Crystal; System; Functional; Remark; net Mo deposition per ALD cycle at 300 °C [atoms/nm²]
MoOCl4/SiH4 thermal ALD process for Mo on Mo(321); doses: 10 Pa for 2 s then 100 Pa for 10 s, with 5 s purges; a mean-field microkinetic model on RPBE//rev-vdW-DF2 (worse than guessing on published processes); "this model missed its lab check; every site acts as a step edge in the model; saturation is unsure, as dense layers rebuild the surface; no growth of Mo, with solid SiO2 favoured; that may be false, as this functional puts deposition too far uphill; the outcome rests on a by-product's vapour pressure, which is very unsure; the cycles swing, perhaps falsely, and their mean is taken"; -0.019